Computed values

orthorhombic AlNa3P2 (space group Ibam) | DFT-r2SCAN | TDDFT absorption depth at 30.4 nm 79.8 nm | TDDFT absorption depth at 58.4 nm 81.8 nm | 30.4 nm reflectivity calculated with time-dependent DFT 0.04 % | 58.4 nm reflectivity calculated with time-dependent DFT 1.2 %
tetragonal HgMgSi2P4 (space group I-4) | r²SCANh | calculated Eg 2.27 eV
TlBSe3 (space group Cc) | Boltzmann equation in r²SCAN+rVV10 | off-diagonal share of the lattice thermal conductivity at 300 K from r2SCAN Boltzmann transport 31.98 % | anisotropy factor κ_lat(max)/κ_lat(min) at T = 300 K from the BTE with the r2SCAN meta-GGA 3.15 | lowest directional κL at 300 K (r2SCAN, phonon BTE) 0.21 W/m·K | mean phonon Γ/ω at 300 K (r2SCAN BTE) 6.96 % | r2SCAN BTE lattice thermal conductivity at 300 K, averaged over x, y and z 0.37 W/m·K
tetragonal CuNaO (space group I4/mmm) | r²SCAN+U | calculated Eg 2.00 eV
orthorhombic HfSb (space group Cmcm) | DFT-r2SCAN | ΔEf -0.62 eV/atom
Rb2Sn3O7 (space group Pnma) | DFT-HSE06 | calculated Eg 3.45 eV
cubic Ga2Ni6Tb3 (space group Im-3m) | DFT-r2SCAN | atomic volume 15.7 Å³ per atom
Ca2AlSi3 (space group Imm2) | DFT-PBEsol | bulk resistivity at room temperature 39.5 μΩ cm
orthorhombic GaLa3Te6 (space group Cmc21) | r²SCAN+rVV10 | ΔEf -1.47 eV/atom
Li2ZnF4 (space group Imma) | DFT-r2SCAN | ΔEf -2.92 eV/atom
Rh3Pb2S2 (space group C2/m) | r²SCAN+rVV10, from the Fermi surface | average plasma frequency ωp 2.25 eV
α-PbO2-type zinc difluoride | DFT-HSE06 | calculated Eg^dir 6.28 eV [lab value: ZnF2 (P42/mnm): band gap = 7.0 eV]